formula; case; theory; remark; vertical level above valence band of orthorhombic Hf0.5Zr0.5O2 (charge -1 to -2) [eV]; relaxation energy after the vertical transition (charge -1 to -2) [eV]; vertical level above valence band of orthorhombic Hf0.5Zr0.5O2 (charge -2 to -1) [eV]; relaxation energy after the vertical transition (charge -2 to -1) [eV]; mass-weighted displacement ΔQ between the charge states (-1/-2) [amu^½ Å]
an O vacancy near the interface of orthorhombic Hf0.5Zr0.5O2(100) on amorphous SiO2; 1.8 Å into the orthorhombic Hf0.5Zr0.5O2 from interface 2, at a site bonded to 1 Hf + 2 Zr; HSE06; "one site in one model; a metastable level; this method missed its lab check"; 5.67; 0.76; 4.03; 0.89; 4.1